Calculated properties

clean Pd(111), O atom (bonded to H and C, and to Pd of the surface) of intact adsorbed EtOH, 0.95 nm⁻² coverage / r2SCAN ΔSCF on r2SCAN+rVV10 geometries (remark: not checked against measurements) / core-level O 1s binding-energy shift (relative to O bonded to H and C in gaseous EtOH, after adding the adsorbate-free surface's work function) -1.15 eV / initial-state part of the O 1s shift (relative to O bonded to H and C in gaseous EtOH, after adding the adsorbate-free surface's work function) 2.06 eV / final-state (screening) part of the O 1s shift (relative to O bonded to H and C in gaseous EtOH, after adding the adsorbate-free surface's work function) -3.21 eV
the reaction CoCp2(g) + 10/3 SiH2Cl2(g) → CoSi2(s) + 2/3 CpH(g) + 4/3 SiHCl3(g) + 10/3 C2H2(g) + H2(g) + 8/3 HCl(g) / ωB97M(2) with measured sublimation enthalpies and rev-vdW-DF2's formation energy of the solid (remark: the same calculation in ωB97M-V missed its lab check) / heat of reaction at 298 K (ΔH) 7.43 eV
thermal HfSi ALD on Si-terminated HfSi(210) (b < c < a) using a HfF$_{4}$/SiH$_{3}$Cl pulse sequence, doses: 10 Pa for 2 s then 100 Pa for 10 s, with 5 s purges / a mean-field microkinetic model on RPBE//rev-vdW-DF2 (worse than guessing on published processes) (remark: this model missed its lab check; some by-products' volatility is assumed; no growth of HfSi; that may be false, as this functional puts deposition too far uphill) / net Hf atom uptake per ALD cycle at 100 °C 0.00 atoms/nm² / net Si atom uptake per ALD cycle at 100 °C 0.00 atoms/nm² / net Hf atom uptake per ALD cycle at 200 °C 0.00 atoms/nm² / net Si atom uptake per ALD cycle at 200 °C 0.00 atoms/nm² / net Hf atom uptake per ALD cycle at 300 °C 0.00 atoms/nm² / net Si atom uptake per ALD cycle at 300 °C 0.00 atoms/nm²
the aqueous cleavage of the Si-H bond of SiH2(OH)-H by OH⁻, 3 further explicit waters, etchant at 1 mol/L, an alternative to the lowest path found, associative path / r2SCAN-D4/SMD//B3LYP-D4 (remark: this method missed its lab check) / Gibbs energy of activation at 25 °C taken as the largest increase from the reactants or any preceding minimum 55.3 kJ mol⁻¹
wurtzite Al0.67Sc0.33N with Ca on 4.17% of the cation sites and Hf on 4.17% of the cation sites, stress-free, one quasi-random Al28Sc16Hf2Ca2N48 cell / HSE (remark: the same calculation in r2SCAN+rVV10 missed its lab check) / electromechanical coupling factor kt² 22.8 %
α-cristobalite SiO$_{2}$(101) with 4.9 Si-H sites per nm², O atom (in C5H9O2; bonded to H and C; donating an H bond to O) of reacted acetylacetone (enol) (turned into C5H9O2 (with H from the slab, on Si)), 0.61 nm⁻² coverage / PBEsol ΔSCF on r2SCAN+rVV10 geometries (remark: its lab check passed, but had no case like this; other products may be lower) / O 1s BE (vs. E$_{vac}$ of the adsorbate-free surface, one-point calibration to experiment) 538.06 eV / O 1s binding energy shift relative to the substrate peak 0.35 eV
C interface diffusion at the Mo(110) ∥ β-Si$_{3}$N$_{4}$(0001) CSL interface, commensurate 15:2 interface supercell, rotated 19.5°, Si$_{3}$N$_{4}$ strained 3.6%/1.5% / r²SCAN (remark: this method missed its lab check; an idealized interface; some host atoms leave their sites in the lowest form) / excess energy of C on an interstitial site over the most favorable C configuration there 0.00 eV
the reaction Ti(CH3)Cl3* → Ti(CH3)Cl2* + Cl* on Si/Ti-terminated C54-TiSi2(131) (axes a < b < c) / optB88-vdW//rev-vdW-DF2 (remark: this method puts whole depositions too far uphill) / ΔE$_{rxn}$ (species adsorbed separately) -0.95 eV
trigonal ditantalum carbide (Ta$_{2}$C) (P$\bar{3}$m1, no. 164), vacancy-mediated Nb diffusion, substitutional on the Ta site, paired with a Ta vacancy, chemical potentials limited by the elemental phases or spontaneous vacancy formation, competing compounds neglected / RPBE on r2SCAN geometries (remark: the same calculation in r2SCAN missed its lab check; diffusion in real samples may be far faster) / activation energy of diffusion with equilibrium vacancies, Ta-rich 8.17 eV / activation energy of diffusion with equilibrium vacancies, C-rich 7.18 eV
periclase (magnesia), Sc replacing Mg next to Sc replacing Mg, charge 0, spin 1, about D2h symmetry, nucleus: Mg with 6 O at 2.08 to 2.15 Å, 2.95 Å from the atom with the most spin, mean of 4 alike / HSE / ²⁵Mg quadrupolar coupling constant C$_{Q}$ -1.11 MHz / quadrupolar asymmetry parameter η$_{Q}$ 0.33 / spin density integrated over the atom's Voronoi cell 0.022 electrons / p-orbital spin population in the atom's PAW sphere 0.001 electrons / d-projected spin magnetization within the atom's PAW sphere 0.002 electrons
amorphous gallium zinc oxide with an atomic Ga:Zn ratio of 1:5, O atom (neighbours Zn at 1.91 Å (which has 4 O), Zn at 1.95 Å (4 O), Zn at 2.00 Å (4 O), Ga at 2.08 Å (5 O)), defect-free quenched configuration #1, spectral broadening 1 eV, measured ZnO peak used as the energy calibration standard / LAK with a full core hole on r2SCAN geometries (remark: not checked against measurements; a learned potential made the glass) / peak absorption cross section at the oxygen K edge (1st peak out of 2) 1.08 Mb / X-ray absorption cross-section σ at the 2nd of 2 O K-edge peaks 0.87 Mb
transition state of the gas-phase abstraction Sc(N(CH3)2)3 + CH3 → Sc(CH3NCH2)(N(CH3)2)2 + CH4, on the S = 1/2 spin surface / ωB97X-D3(BJ) / magnitude of the imaginary wavenumber 403 1/cm / Sc–C distance for the extra bond between the two reactants 2.37 angstrom / Mayer bond order (MBO) of the additional Sc–C bond linking the reactants 0.62 / total Hirshfeld charge of the reactant 1 fragment 0.13 e / excess of spin-up over spin-down electrons on the first reactant's atoms 0.78
wurtzite beryllia (P6$_{3}$mc, no. 186), Sc replacing Be / r2SCAN with HSE06 band edges (remark: less sure for a partly filled d or f shell; a charge may not be stable; the host's gap may be too narrow; this method missed its lab check) / (-/2-) thermodynamic transition level above the valence band edge 8.80 eV / (-/2-) thermodynamic transition level below the conduction band edge 0.76 eV
loss of one hydrogen atom from CH$_{3}$* to give CH$_{2}$* + H* on Rh(211) precovered with CH$_{3}$ at 7.5 per nm², simulation cell of 1.07 nm² in the surface plane / optB88-vdW//rev-vdW-DF2 (remark: the same calculation in rev-vdW-DF2 missed its lab check on clean surfaces' barriers; the layer rearranges into a higher form than its reference, and a lower one may exist) / reaction barrier measured from the adsorbed reactant 0.48 eV / transition-state energy relative to that on the clean surface, both referenced to the gas phase 1.17 eV
interstitial H near the interface of SiO2 on Si(110), 4.4 Å into the amorphous SiO2 from interface 1, bonded to 1 O at charge +1, bonded to 1 Si at charge -1 / HSE (remark: one site in one model; its rebonding leaves an atom further out short of a bond) / total spin moment in charge state -1 0.00 μB / shortest interatomic distance from the H atom to a bonded neighbour, Si, charge state -1 1.486 angstrom / intrinsic atomic orbital (IAO) partial charge of H in charge state -1 -0.21 e
amorphous indium gallium oxide with an atomic In:Ga ratio of 2:1, O atom (bonded to 3 In and 1 Ga; 2.79 Å from the defect) at an O vacancy with one H 4.1 Å away (charge -1; as H on metal; the missing O was bonded to 1 In and 2 Ga; the metals nearest to the vacant site are In at 1.6 Å, In at 1.6 Å, In at 2.9 Å, In at 3.2 Å and Ga at 3.5 Å) / HSE06 on r2SCAN geometries (remark: such values missed their lab check; a learned potential made the glass; metals trap two of the electrons, and in HSE06 such forms are almost never as stable as charge +1) / electric quadrupole coupling constant C_Q of the O-17 nucleus 2.86 MHz
amorphous InGaZnO4 with 6.9 OH per nm², band of the O-H stretch of OH bonded to Ga and In (one mode per cell) at the reacting site after the step O-SiH2(NHtBu)* + H2O → O-SiH2(OH)* + tBuNH2 (earlier: SiH2(NHtBu)2 binds at O-H and loses NHtBu as tBuNH2), 1.2 nm² cell / r2SCAN+rVV10 (remark: not checked against measurements; one small patch, and a learned potential made the glass; the product may have lower forms) / I$_{IR}$ per cell (E ⊥ surface) 16 km/mol
Ruddlesden-Popper Sr$_{5}$Ti$_{4}$O$_{13}$ supercell (2 f.u.) containing 1 La on the Sr sublattice and 1 Al on the Ti sublattice, lowest-energy arrangement found, stress-free, space group P1, axes of the ideal Ruddlesden-Popper cell with a ≤ b, single domain at 0 K, clamped strain / GGA-PBEsol (remark: the same calculation in r2SCAN+rVV10 missed its lab check; functionals disagree on whether it's polar; seems to include a switch that may be irreversible; the cell is polar, so this may be a frozen ferroelectric's response) / ΔD/(ε$_{0}$ ΔE) along b between E = ±1 MV/cm 135 / induced dipole moment per unit volume along b at 1 MV/cm (dielectrically stiffer sense) 9.49 μC cm⁻² / energy storage density at 1 MV/cm along b, in the stiffer direction 4.02 J/cm³ / field-induced polarization at 1 MV/cm along b in the softer sense 14.31 μC cm⁻² / stored energy density U under an electric field of 1 MV/cm in the more polarizable sense along b 4.07 J/cm³
amorphous In2O3, O atom (bonded to 3 In; 3.79 Å from the defect) at an O vacancy holding one H (charge +1; as H on metal; the missing O was bonded to 4 In; nearest metals In at 2.2 Å, In at 2.3 Å, In at 2.3 Å, In at 2.6 Å and In at 3.9 Å) / r²SCAN (remark: not checked against measurements; a learned potential made the glass; without the cell's charged background, about 0.2 eV higher per unit of positive charge; with the core hole its sign may differ) / initial-state ΔBE(O 1s) vs. the O mean in the defect-free film -0.07 eV / O 1s binding energy shift in the initial-state approximation, relative to the same atom without the defect 0.16 eV
AlH(CH$_{3}$)$_{2}$ + HBr → AlH(CH$_{3}$)Br + CH$_{4}$ (gas-phase protonolysis) / ωB97X-D3(BJ) / reaction entropy change ΔS at 298 K and a pressure of 1 bar -9.1 J/(mol K) / vibrational zero-point term in Δ$_{r}$H 12.8 kJ mol⁻¹
Y/Mo(110) (single adatom) / RPBE (remark: the same calculation in r2SCAN+rVV10 missed its lab check on metal adatoms) / atomic adsorption energy with respect to the isolated atom (negative means binding) -4.460 eV
cubic ordered Mg$_{0.125}$Zn$_{0.875}$Se (F$\bar{4}$3m, no. 216), Sn replacing Mg, ordered phase of the alloy / G0W0@r2SCAN + r2SCAN relaxation energies (remark: the host's gap may be too narrow; not converged with the cell's size; not checked against measurements) / (2+/+) thermodynamic transition level above the valence band edge 1.55 eV / (+/0) thermodynamic transition level above the valence band edge 1.93 eV
Al diffusion along the coincidence interface of Cu(111) with bcc Ta(110), matched at 14:10 surface cells, rotated by 10.2°, Ta strained by 3.1% and -2.7% / GGA-PBEsol (remark: the same calculation in r2SCAN missed its lab check; an idealized interface) / relative energy of substitutional Al, referenced to the most stable Al state there 0.00 eV / relative energy of the substitutional Al–vacancy pair on Cu sites, referenced to the most stable Al state there 0.54 eV
extra O atom at an interstitial site near the amorphous HfO$_{2}$/amorphous InGaZn$_{4}$O$_{7}$ interface, depth of 1.0 Å in amorphous InGaZn$_{4}$O$_{7}$ from interface 2, 2 O neighbor(s) in charge state +2, 2 Hf and 1 Zn neighbor(s) in charge state -2 / TASK (remark: one site in one model; a metastable level in HSE06; the glass itself may hold the carrier; the defect moves or rebonds away from this site; not converged with the cell's size; its depth differs with its charge; the same calculation in HSE06 missed its lab check) / thermodynamic charge-state transition energy (0/-1) measured from the valence band top of amorphous InGaZn$_{4}$O$_{7}$ 1.70 eV
theta-aluminium oxide, Hf replacing Al next to an Al vacancy, charge -1, spin 1/2, on the Al site with 4 O at a mean 1.77 Å and the Al site with 6 O at a mean 1.93 Å, about Cs symmetry, nucleus: Al with 6 O at 1.84 to 2.05 Å, 1.89 Å from the atom with the most spin, mean of 2 alike / PBEsol on HSE06 geometries / ²⁷Al nuclear quadrupole coupling constant (NQCC) 3.70 MHz / spin density integrated over the atom's Voronoi cell -0.004 electrons
O adsorbed on Si-terminated PtSi(011), with b < a < c, O loading of 1.3 atoms/nm², in its most stable site / rev-vdW-DF2 (remark: metastable, as a structure with a displaced host atom lies lower) / max. host atom displacement 0.08 angstrom / energy penalty for host lattice deformation 0.04 eV
amorphous 10:1:1 indium-gallium-zinc oxide, O atom (bonded to 2 In and 2 Zn; 3.86 Å from the defect) at interstitial H (charge -1; as H on metal; nearest metals Zn at 1.8 Å, In at 1.9 Å, In at 2.9 Å, In at 3.3 Å and In at 3.4 Å) / LAK on r2SCAN geometries (remark: such values missed their lab check; a learned potential made the glass; the structure isn't a minimum in HSE06; usually not the lowest form at this charge) / electric quadrupole coupling constant C_Q of the O-17 nucleus -2.09 MHz
orthorhombic zirconium disilicide (ZrSi$_{2}$) (Cmcm, no. 63), vacancy-mediated Ta diffusion, Zr-site substitution with a V_Zr partner, c < a < b setting, rich conditions bounded by elemental references or zero vacancy formation energy, other phases neglected / RPBE on r2SCAN geometries (remark: the same calculation in r2SCAN missed its lab check; diffusion in real samples may be far faster) / activation energy of diffusion with equilibrium vacancies, Zr-rich 7.77 eV / activation energy of diffusion with equilibrium vacancies, Si-rich 6.11 eV
monoclinic gallia, Se replacing O, 4-fold Ga-coordinated O site, mean distance 2.01 Å, total magnetic moment 0 μB for q = +4 and 1 μB for q = +3, metastable configuration for q = +3 / HSE (remark: it has rearranged away from the named sites; one charge is never the lowest (negative U); an unsure charge correction; the host also self-traps holes; from an extrapolated curve; such barriers missed their lab check, and real ones can be far lower) / activation barrier for capture of a hole at charge +3, Marcus model 0.01 eV
free-standing ZrO$_{2}$ slab (parent phase: tetragonal P42/nmc, orientation: (101), cation layers: 6), indexed using lattice constants 3.6 × 3.6 × 5.2 Å, uncoated, 1 V_O and 1 Zr-site Ba per lateral cell of 45 Å², dopants confined to the second cation plane from the top / one-shot HSE06 on r2SCAN+rVV10 orbitals and geometries (remark: not checked against measurements; the k-mesh can miss a band edge) / ionisation potential of the dopant-side surface 7.34 eV / ionization energy (IE) on the side opposite the dopants 7.90 eV / electron affinity of the surface near the dopants 2.06 eV / electron affinity χ on the far side of the film 2.62 eV / calculated band gap E$_{g}$ (counting any surface states) 5.28 eV
the gas-phase ion-pair formation e⁻ + FeCpEt(CO)2 → FeEt(CO)2⁺ + Cp⁻ + e⁻ / ωB97M-V//ωB97X-D3(BJ) (remark: not checked against measurements) / thermochemical threshold E$_{th}$(0 K) 8.27 eV
conversion of adsorbed HCOOH to adsorbed HCOO plus adsorbed hydrogen on Ir(211) covered beforehand by 1.6 hfac per nm², 1.82 nm² cell, hfac: hexafluoroacetylacetonate / harmonic transition-state theory on r2SCAN+rVV10//rev-vdW-DF2 (remark: the same calculation in rev-vdW-DF2 missed its lab check on clean surfaces' barriers) / 200 °C forward rate constant, log10(k/s⁻¹) 9.6 / 300 °C forward rate constant, log10(k/s⁻¹) 10.2 / 400 °C forward rate constant, log10(k/s⁻¹) 10.6 / log10 of the backward rate constant in site⁻¹ s⁻¹ at 300 °C and unit coverages 1.2